According to HSE06 hybrid DFT, a (010)-cut slab of Fe5Ni (parent-cubic {110} orientation, with a thickness of about 15 Å) (remark: not the ground state; doubtful: the result may owe much to the strain of another method's geometry) has a DOS within ~0.2 eV of E_F of 0.323 states/eV per atom, a spin polarization P close to the Fermi level of -34.33 % and a maximum local spin moment of 3.276 Bohr magnetons.

At the DFT-LDA level, the (010) surface of TiSi in Cmcm (18.6 Å film) shows a DOS within ~0.2 eV of E_F of 0.727 states/eV per atom.

According to vdW-DF-C09, the (110) Ru3ZnSi2 surface in P4/mmm (film thickness 8.2 Å) has a DOS within ~0.2 eV of E_F of 0.749 states/eV per atom.

At the DFT (PBEsol) level, the (100) tetragonal antiperovskite Cr3NAs surface (film thickness 7.9 Å) (remark: doubtful: the cells may be in different spin or electronic states, so their differences needn't come from the stated change) shows a DOS within ~0.2 eV of E_F of 0.648 states/eV per atom, a spin polarization P close to the Fermi level of 15.54 % and a maximum local spin moment of 2.078 Bohr magnetons.

According to mBEEF, the (11-20) surface of NiCuAl3 in R3m (5.5 Å film) (remark: doubtful) has a DOS within ~0.2 eV of E_F of 0.417 states/eV per atom.

At the AM05 level, the (110) Co4Pt5Ni surface in P4/mmm (film thickness 7.5 Å) shows a DOS within ~0.2 eV of E_F of 1.530 states/eV per atom, a spin polarization P close to the Fermi level of -60.37 % and a maximum local spin moment of 2.025 Bohr magnetons.

At the v2-sregTM level, the (0001) Pt3Pd surface in P63/mmc (film thickness 7.0 Å) shows a DOS within ~0.2 eV of E_F of 1.943 states/eV per atom.

According to DFT-LDA, the (11-20) YCo2Zn surface in R3m (film thickness 8.0 Å) has a DOS within ~0.2 eV of E_F of 1.200 states/eV per atom, a spin polarization P close to the Fermi level of -36.82 % and a maximum local spin moment of 1.137 Bohr magnetons.

According to r2SCAN+rVV10, the (100) surface of YScAg4 in Cmmm (7.6 Å film) has a DOS within ~0.2 eV of E_F of 0.714 states/eV per atom.

At the HSE03 level, a (010)-cut slab of Sc3Sb2Te (approximately 12 Å thick, {110} in cubic notation, with arsenic replacing the outermost antimony) shows a DOS within ~0.2 eV of E_F of 0.654 states/eV per atom.

At the HSE06 hybrid DFT level, the (0001) Mg8Ag6Sn surface in R-3 (film thickness 11.2 Å) (remark: doubtful) shows a DOS within ~0.2 eV of E_F of 0.292 states/eV per atom.

At the r2SCAN meta-GGA level, the (100) FePt3Ga surface in C2/c (film thickness 6.5 Å) shows a DOS within ~0.2 eV of E_F of 0.448 states/eV per atom and a maximum local spin moment of 3.534 Bohr magnetons.

At the DFT (PBEsol) level, a (100) film of PtZn3 (about 8 Å thick, with Pd for the outermost Pt) (remark: doubtful) shows a DOS within ~0.2 eV of E_F of 0.273 states/eV per atom.

At the r2SCAN+SOC level, eta-AuSn4 in Ccce shows a DOS within ~0.2 eV of E_F of 0.406 states/eV per atom.

At the r2SCAN meta-GGA level, the (110) YAuAgIn surface in F-43m (film thickness 9.7 Å) shows a DOS within ~0.2 eV of E_F of 0.508 states/eV per atom.

According to DFT (PBEsol), the (100) ZrWCoSi2 surface in I-4m2 (film thickness 7.5 Å) has a DOS within ~0.2 eV of E_F of 0.771 states/eV per atom, a spin polarization P close to the Fermi level of -1.25 % and a maximum local spin moment of 0.228 Bohr magnetons.